V2FeW (P4/mmm, #123) was studied in DFT (PBEsol), where its density of states within about 0.4 eV of the Fermi level equals 0.898 states/eV per atom, its highest zone-centre vibration of the computed cell equals 338.4 cm⁻¹ and its energy of mixing from VW and VFe in the Pm-3m structure equals 30.61 meV/atom. Within r2SCAN+SOC, Cu8SnSi (P4/m, #83) (remark: doubtful) is found to have a density of states within about 0.4 eV of the Fermi level of 0.244 states/eV per atom. ScPdAgZn (Imm2) was studied in HSE06 hybrid DFT, where its density of states within about 0.4 eV of the Fermi level equals 0.443 states/eV per atom. SrMgAgSn2 (F222) was studied in HSE06 hybrid DFT, where its density of states within about 0.4 eV of the Fermi level equals 0.200 states/eV per atom.